Calculated properties

| Compound | Space group | System | Method | Remark | Result |
|---|---|---|---|---|---|
| low-density a-InGaZnO4 (ρ = 5.53 g/cm³) | - | O atom (bonded to 2 Ga and 1 Zn; 3.44 Å from the defect) at interstitial H (charge -1; as a hydroxyl; nearest metals Zn at 2.4 Å, Zn at 2.4 Å, Ga at 2.5 Å, In at 2.9 Å and Ga at 2.9 Å) | r²SCAN | such values missed their lab check; a learned potential made the glass; metals trap two of the electrons, and in HSE06 such forms are almost never as stable as charge +1; includes a lasting rearrangement of the glass | ¹⁷O quadrupole coupling C_Q (eQV_zz/h) 4.56 MHz; quadrupolar asymmetry 0.22 |
| monoclinic HfZrO4 | Pc | pair made of a missing oxygen atom and a missing oxygen atom, alloy with ordered site occupancies, energetically preferred defect structure taken separately for each charge | HSE06 | not checked against measurements | minimum principal component of the elastic dipole tensor, charge state -2, Fermi level at the valence band maximum (positive for expansion) -10.2 eV; P2 (principal elastic dipole components ordered P1 ≤ P2 ≤ P3, positive = expansive), q = -2, EF = E_VBM 4.7 eV; P_max(q = -2, EF = E_VBM), largest eigenvalue of the elastic dipole tensor (positive = expansion) 5.7 eV |
| amorphous Ta2O5 with 4.7 OH per nm² | - | reaction O-H* + Ru(EtCp)2 → O-Ru(EtCp)* + EtCpH (Ru(EtCp)2 = bis(ethylcyclopentadienyl)ruthenium) at a full inhibitor layer of butanethiol (bound by BuSH + OH* → C4H9S* + H2O; 3.1 per nm²), 1.27 nm² cell, gas at 10 Pa | transition-state theory on HSE06-D3(BJ)//r2SCAN+rVV10 | not checked against measurements; from a constrained structure, not a true saddle; one patch of a glass that a learned potential made; the slab has a lower form; with estimated vibrations | Arrhenius activation energy Ea with the adsorbed state as initial state, T = 250 °C 1.57 eV; log10 of the forward rate constant from the adsorbed state (s⁻¹) at 250 °C -3.1; log10 of the reaction probability per surface collision at 250 °C -15.2 |
| the gas-phase dissociative ionization e⁻ + W(CO)3(NH3) → W(CO)2(NH3)⁺ + CO + 2 e⁻ | - | - | r2SCAN-D4//ωB97X-D3(BJ) | not checked against measurements | thermochemical threshold at 0 K 9.76 eV |
| pristine α-Al2O3(0001) | - | surface O atom (bonded to 4 Al; level with the adsorbate-free surface's top heavy atom) beside reacted SiI4 (split into I3Si (on Al and O) and I (on Al)), surface coverage 0.73 nm⁻² | r2SCAN on r2SCAN+rVV10 geometries | other products may be lower | initial-state Bader charge of O (no core hole) -1.69 e; Bader charge on core-ionised O, counting the hole's positive charge -0.98 e |
| scission of surface-bound Ir(CH2CHCH2)(CO) into surface-bound Ir(CH2CHCH2) and CO on Ir(111) | - | - | rev-vdW-DF2 | this method puts whole depositions too far uphill | ΔEr (each adsorbed species calculated separately) -0.16 eV |
| amorphous Si3N4 with 4.3×10¹⁴ cm⁻² NH2 and 4.3×10¹⁴ cm⁻² NH | - | reaction NH2* + APTES → C9H22NO3Si* + NH3 (APTES = (3-aminopropyl)triethoxysilane), simulation cell cross-section 1.16 nm² | rev-vdW-DF2//r2SCAN+rVV10 | not checked against measurements; its edge-sharing tetrahedra may be unusually reactive; one patch of a glass that a learned potential made; the slab has a lower form | reaction energy with the products still adsorbed, referenced to the separated reactants -1.18 eV; net reaction energy with reactants and products at infinite separation -0.72 eV; energy of desorption of the volatile product 0.46 eV |
| O vacancy in a stack of orthorhombic Hf0.5Zr0.5O2 between TiN(111) electrodes | - | sheet concentration of 6.3×10¹³ cm⁻² in orthorhombic-phase Hf0.5Zr0.5O2, 8.6 Å from the electrode's outer atomic plane at interface 2, site with bonds to 2 Hf and 1 Zr | HSE06 | one site in one model; includes a false magnetism of the electrode; not checked against measurements | formation energy at the metal gate Fermi level, chemical potential from O2 molecules 6.42 eV; energy change on transferring O from this site to an interstitial site within the gate metal (negative if favorable) 7.71 eV; O scavenging energy, site to pre-existing electrode N vacancy (negative if favorable) 2.05 eV; E(O moved to nearer interface) − E(O at this site) 0.93 eV |
| Si(100)-(2×1), with one H on each dimer atom | - | N atom (in C10H24MoN3; bonded to C and Mo; one of 2 alike) of the adsorbed product of the step Si-H* + Mo(NtBu)2(NMe2)2 → Si-Mo(NtBu)2(NMe2)* + HNMe2, coverage 0.85 per nm² | r2SCAN ΔSCF on r2SCAN+rVV10 geometries | its lab check passed, but had no case like this; the product may have lower forms | N 1s core-electron binding energy (CEBE) from the adsorbate-free substrate's vacuum level on a scale anchored to one measured line 401.84 eV |
| adlayer of EtCp on Ni-terminated δ-Ni2Si(100) (axes b < a < c) | - | cell cross-section 1.57 nm^2 | rev-vdW-DF2 | not checked against measurements; lies above a mixture of thinner and denser layers in rev-vdW-DF2 | average formation energy per adsorbed species at 3.2 per square nanometre, relative to CH4 and H2 in the gas phase 6.19 eV |
| W at the Σ7 (21-30)[0001] symmetric tilt grain boundary in hcp Ru | - | substituting for Ru, 3.28 solute atoms per nm² | r2SCAN + Landauer transport | this method missed its lab check on pure metals' clean boundaries; may not be converged | ΔRA relative to the clean boundary 0.121 fΩ m²; RA product 0.697 fΩ m²; mean electron reflection probability 50.5 %; areal Landauer conductance 0.7248 ×10¹⁵ S/m² |
| a Si dangling bond (backed by three O) near the interface of SiO2 on Si(001) | - | 3.1 Å into the amorphous SiO2 from interface 1, total charge 0, reaction: Si• + H2 → Si-H + H | r2SCAN+rVV10 | one path at one site in one model; an end point may not be fully relaxed; the same calculation in HSE06 missed its lab check | forward activation energy 0.46 eV |
| gas-phase dissociation SiCl3(OMe) → SiCl3 + OCH3 | - | - | r2SCAN-D4//ωB97X-D3(BJ) | not checked against measurements | bond dissociation energy at 0 K 4.66 eV |
| amorphous In-Ga-Zn-O (In:Ga:Zn = 2:1:3) | - | O atom (bonded to 1 In, 1 Ga and 1 Zn at 1.86 to 2.22 Å), defect-free, melt-quenched sample 2 | HSE06 on r2SCAN geometries | such values missed their lab check; a learned potential made the glass | ¹⁷O quadrupole coupling C_Q (eQV_zz/h) 4.54 MHz |
| cubic BAs | F-43m | vacancy of B next to interstitial H, charge -2, atom: As with 1 H at 1.52 Å and 3 B at 2.05 Å, 1.5 Å from the defect | r2SCAN ΔSCF | such values missed their lab check | As 3d core-level shift relative to the perfect crystal -0.86 eV; initial-state term of ΔEB(As 3d) (defective minus perfect crystal) -0.87 eV; screening contribution to the As 3d binding-energy shift with respect to the pristine crystal 0.01 eV |
| clean tungsten (110) surface | - | reaction Mo(cht)(CO)3 → C10H7MoO3* + H* (by C-H scission; Mo(cht)(CO)3 = tricarbonyl(cycloheptatriene)molybdenum) at a full inhibitor layer of aniline (bound by aniline → C6H6N* + ½ H2; 2.0 per nm²), 1.48 nm² periodic slab, gas held at 10 Pa | transition-state theory on rev-vdW-DF2//r2SCAN+rVV10 | not checked against measurements; assumes that the H is carried off; with estimated vibrations | lg(r_net / s⁻¹) per site, competing pathways excluded, T = 150 °C 4.2; lg(r_net / s⁻¹) per site, competing pathways excluded, T = 250 °C 4.1; lg(r_net / s⁻¹) per site, competing pathways excluded, T = 350 °C 3.3 |